Simulation summary

formula	symmetry	system	functional	remark	result	experiment
NbMo	Pm-3m	-	PBE	-	ρ 9.349 g/cc; mean nearest-neighbour (NN) spacing 2.793 angstrom; a-axis lattice constant 3.225 angstrom; average nearest-neighbor distance at the 12-coordinate Mo site 2.937 angstrom	-
ordered Ge0.4Sn0.6O2	Cmmm	-	MACE-MPA-0 (machine-learned potential)	-	lowest optical phonon frequency at Γ (imaginary shown as negative) 74.06 1/cm	-
MgGa2S2Se2	C2	-	SevenNet-l3i5 (machine-learned potential)	-	isotropic shear modulus μ (Hill approximation) 18.46 GPa; Young's modulus (Voigt–Reuss–Hill average) 47.10 GPa; Poisson's ratio (Hill) 0.276; aggregate compressional wave velocity VP 4.002 km s⁻¹; S-wave velocity of the polycrystalline material 2.227 km s⁻¹; Debye temperature ΘD from the average sound velocity 253.9 K	-
Hf2Zn	I4/mmm	-	LDA	-	lowest optical phonon frequency at Γ (imaginary shown as negative) 121.5 1/cm	-
tetragonal PbTiO3	-	-	GLLB-SC	doubtful	electron effective mass m* 1.01 m_0	-
MgSnAs2	R3m	-1.5% uniaxial deformation along [11-20]	PBEsol	-	total energy per atom referenced to zero strain 1.020 meV/atom; σ (uniaxial, tension positive) -0.799 GPa	-
SrRuO3	I4/mcm	-	LDA (VWN)	-	net magnetization 0.24 μ_B/atom	SrRuO3 (Pnma): saturation moment per atom 0.32 μB
ordered Sn0.25Ge0.75O2	Immm	-2.4% uniaxial deformation along [010]	PBE+D3	-	electron effective mass m* 0.20 m_0	-
Al3AsSb2	P3m1	-2% equibiaxial strain in (10-10)	PBE	-	calculated bandgap energy 0.36 eV	-
Ge4Si3	R3m	-2.4% equibiaxial strain in (0001)	PBEsol	-	a-axis lattice constant 3.837 angstrom; c-axis lattice parameter 68.07 angstrom; ρ 4.303 g/cc; mean nearest-neighbour (NN) spacing 2.368 angstrom; smallest first-neighbour distance of germanium 2.364 angstrom; longest Ge–X distance (X = first-shell neighbor) 2.444 angstrom	-
InNbO4	Cmmm	-	PBEsol	-	E_form -2.30 eV per atom	-
AuPb2Sn2	Ccc2	(001) biaxial strain, ε∥ = +2%, ε⊥ = 0	r²SCAN	-	DOS near EF (about ±0.2 eV) 0.525 states/eV per atom; total energy per atom referenced to zero strain 6.780 meV/atom; average in-plane normal stress (+ tensile, − compressive) 1.846 GPa	-